Simulation summary

At the PBE level, Nd3Mn11B4 [P6/mmm] shows a heat of formation of -0.12 eV/atom.